HISS run on Pd5Pt2Fe2(010) in C2/m, No. 12, 5.7 Å thick film (remark: doubtful: the cells may be in different spin or electronic states, so their differences needn't come from the stated change) finished: density of states within about 0.2 eV of the Fermi energy = 0.311 states/eV per atom, spin polarization P close to the Fermi level = -25.67 %, largest single-site spin moment (m_max) = 3.616 μ_B
r²SCAN+D3(BJ) run on Rb2TcBr2I4 in C2/m, (001) surface, 12.6 Å film finished: density of states within about 0.2 eV of the Fermi energy = 1.301 states/eV per atom
HISS run on Sn2Ag4Se5(10-11) in R-3m, No. 166, 3.6 Å thick film finished: density of states within about 0.2 eV of the Fermi energy = 0.471 states/eV per atom
r²SCAN+SOC run on AlTa4Si(100) in I422, No. 97, 9.3 Å thick film finished: density of states within about 0.2 eV of the Fermi energy = 0.778 states/eV per atom
LDA run on Cr7V(100) in I4/mmm, No. 139, 4.0 Å thick film finished: density of states within about 0.2 eV of the Fermi energy = 1.284 states/eV per atom
r²SCAN+SOC run on L12 PdCu3 in Pm-3m, (311) surface, 5.5 Å film (remark: doubtful) finished: density of states within about 0.2 eV of the Fermi energy = 0.306 states/eV per atom
r²SCAN run on Ti4WCo3 in P4/mmm, (110) surface, 10.7 Å film finished: density of states within about 0.2 eV of the Fermi energy = 0.861 states/eV per atom
vdW-DF3-opt2 run on Ti3CuAl2 in P2/m, (001) surface, 6.8 Å film finished: density of states within about 0.2 eV of the Fermi energy = 1.242 states/eV per atom
HISS run on Hf3O in P6_322, No. 182 finished: density of states within about 0.2 eV of the Fermi energy = 0.359 states/eV per atom
HSE06 run on GaZnAu2Sr(100) in I-4m2, No. 119, 8.6 Å thick film (remark: doubtful) finished: density of states within about 0.2 eV of the Fermi energy = 0.394 states/eV per atom
MGGAC run on WZrSi(100) in Pnma, No. 62, 10.4 Å thick film finished: density of states within about 0.2 eV of the Fermi energy = 0.606 states/eV per atom
HSE06 run on Sn2Au2CaSr(11-20) in P-3m1, No. 164, 7.2 Å thick film finished: density of states within about 0.2 eV of the Fermi energy = 0.365 states/eV per atom
r²SCAN run on Ag5Al3, (100) film, about 9 Å thick ({103} on the underlying tetragonal axes), with Au for the outermost Ag finished: density of states within about 0.2 eV of the Fermi energy = 0.306 states/eV per atom
PBEsol run on PdRhBaSb2(100) in P4/nmm, No. 129, 4.7 Å thick film finished: density of states within about 0.2 eV of the Fermi energy = 0.560 states/eV per atom
PBEsol run on NiFe2(001) in Cmcm, No. 63, 3.4 Å thick film finished: density of states within about 0.2 eV of the Fermi energy = 1.139 states/eV per atom, spin polarization P close to the Fermi level = -68.44 %, largest single-site spin moment (m_max) = 2.851 μ_B
r²SCAN run on Y4AuCu2Zn in R-3m finished: density of states within about 0.2 eV of the Fermi energy = 0.600 states/eV per atom
LDA run on U2Rh2In in P4/mbm finished: density of states within about 0.2 eV of the Fermi energy = 2.361 states/eV per atom, spin polarization P close to the Fermi level = 45.44 %, largest single-site spin moment (m_max) = 0.888 μ_B
rev-vdW-DF2 run on CaScPt2Al in I-4m2, (100) surface, 6.2 Å film finished: density of states within about 0.2 eV of the Fermi energy = 0.553 states/eV per atom
PBEsol run on Ag4YLa5(110) in P4/mmm, No. 123, 7.9 Å thick film finished: density of states within about 0.2 eV of the Fermi energy = 1.361 states/eV per atom
vdW-DF3-opt1 run on PtVNb6 in I4/mmm, No. 139 finished: density of states within about 0.2 eV of the Fermi energy = 0.915 states/eV per atom
r²SCAN+SOC run on Sc3Au2Ga4 in C2/m, (001) surface, 7.3 Å film finished: density of states within about 0.2 eV of the Fermi energy = 0.506 states/eV per atom
r²SCAN+D3(BJ)-ATM run on AlCu2Ca(10-10) in P6_3/mmc, No. 194, 10.9 Å thick film (remark: doubtful) finished: density of states within about 0.2 eV of the Fermi energy = 0.404 states/eV per atom
vdW-DF-C09 run on Ag3O4(010) in P2_1/c, No. 14, 9.2 Å thick film finished: density of states within about 0.2 eV of the Fermi energy = 0.543 states/eV per atom
LDA run on GaScY(100) in Pnma, No. 62, 7.6 Å thick film finished: density of states within about 0.2 eV of the Fermi energy = 1.037 states/eV per atom